First-principles data

Calculations on V2CrS6 [P-31m] with r2SCAN+rVV10 yield a mass per unit volume of 3.612 g cm⁻³, a nearest-neighbor distance averaged over all atoms of 2.356 Å, a unit cell dimension a of 5.685 Å, a lattice constant c of 5.687 Å, an average nearest-neighbor distance around V (CN = 6) of 2.355 Å and an average nearest-neighbor distance around Cr (CN = 6) of 2.360 Å.

Calculations on Ag2GeS3 [Cc] with HSE06 yield a shortest center-to-vertex distance in the Ge coordination polyhedron of 2.170 Å and a first-shell Ge bond distance (max.) of 2.334 Å.

With WC, we obtain for ordered Sc0.25Ga0.25Al0.5N [P-42m, tetragonal] (-4.5% [001] uniaxial strain) an energy difference ΔE with respect to the unstrained lattice of 8.279 meV/atom and a uniaxial normal stress (compression negative) of -4.379 GPa.

With N12, we obtain for ZrGeO4 [Cmmm, orthorhombic] a static dielectric constant ε_0 of 26.3.

With HSE06, we obtain for Rh3PtAl4 [Pmmm, orthorhombic] a lowest ω_opt(Γ) (< 0 if imaginary) of 96.58 cm-1.

With HSE06, we obtain for TiAuIn2 [P4/mmm] (-3.6% uniaxial strain along [001]) a DOS near E_F (about ±0.2 eV) of 0.420 states/eV per atom, a ⟨v_F⟩ of 5.235 10⁵ m/s, an energy difference ΔE with respect to the unstrained lattice of 8.794 meV/atom and a uniaxial normal stress (compression negative) of -4.130 GPa.

Calculations on Cs3Ag2Cl2Br3 [I4/mmm, tetragonal] with r2SCAN+SOC yield a calculated minimum vertical band gap of 3.041 eV.

Calculations on CaMnCr4Se8 [F-43m] with PBEsol yield a lowest ω_opt(Γ) (< 0 if imaginary) of 73.30 cm-1.

With r2SCAN, we obtain for Ba3Be2As4 [C2/m, monoclinic] a mass per unit volume of 5.074 g cm⁻³, a nearest-neighbor distance averaged over all atoms of 2.657 Å, a unit cell dimension a of 16.68 Å, a b lattice parameter of 4.361 Å, a lattice constant c of 7.253 Å and a lattice parameter β (conventional cell) of 115.2 degrees.

With rVV10, we obtain for TiW2O8 [P-3m1] (remark: without LO-TO splitting) a highest Γ-point phonon frequency of 1011 cm-1.

Calculations on ScZn3InO6 [R3m, rhombohedral] with MACE-MPA-0 (machine-learned potential) yield a Voigt–Reuss–Hill shear modulus of 46.24 GPa, a Young's modulus (Voigt–Reuss–Hill average) of 124.0 GPa, an elastic stiffness constant C11 of 203.7 GPa, an elastic stiffness constant C12 of 121.3 GPa, an elastic stiffness constant C13 of 77.46 GPa and an elastic stiffness constant C33 of 208.0 GPa.

Calculations on MgCa2F6 [P-31m, trigonal] (-3% [0001] uniaxial strain) with r2SCAN yield a static dielectric constant ε_0 of 7.0.

Calculations on WTi3C4 [Amm2, orthorhombic] with HSE06 yield a cell volume per atom of 12.8 Å³ per atom.

Calculations on LiHfIrGe [F-43m] (+4.5% shear strain between [001] and [110]) with r2SCAN yield a nearest-neighbor distance averaged over all atoms of 2.621 Å, a shortest center-to-vertex distance in the Ir coordination polyhedron of 2.629 Å and a first-shell Ir bond distance (max.) of 2.762 Å.

With PBEsol, we obtain for BaZn2AgSi [I4mm, tetragonal] a bulk modulus of 65 GPa.

Calculations on Cs5AgI4 [I4/mmm, tetragonal] with PBEsol yield a m_e* of 0.49 m_e.